First-principles data

At the rev-vdW-DF2 level, the band of the antisymmetric Si-C stretch of CH3 bonded to Si (mixed with the rock of CH3 bonded to Si; skeletal bend at Si bonded to two C, N and O; one mode per cell) at the reacting site before the step O-H* + O-SiMe2(NMe2)* → (O)2SiMe2* + HNMe2 (earlier: SiMe2(NMe2)2 binds at O-H and loses NMe2 as HNMe2) on amorphous SiO2 with 4.1 OH/nm² (cell area 1.5 nm²) (remark: one small patch, and a learned potential made the glass) shows a mean length of the stretching bonds of 1.863 Å. At the DFT-PBEsol level, the band of the Hf-O stretch of O bonded to Hf and Si (mixed with the motion of the slab's own bonds; Si-O stretch of O bonded to Hf and Si; one mode per cell) at the reacting site after the step O-H* + HfCl4 → O-HfCl3* + HCl on Si(100)-(2×1) with coadsorbed OH and H (one pair per dimer, all OH along one edge of the dimer row) (cell area 1.2 nm²) (remark: the product may have lower forms) shows a mean length of the stretching bonds of 1.923 Å. According to DFT-PBEsol, the band of the O-C stretch of CH3 bonded to O (one mode per cell) at the reacting site after the step N-H* + Hf(MeCp)2Me(OMe) → N-Hf(MeCp)2(OMe)* + CH4 on β-Si3N4(0001) with 6.0 NH2/nm² and 6.0 NH/nm² (cell area 1.5 nm²) (remark: the product may have lower forms) has a mean length of the stretching bonds of 1.392 Å.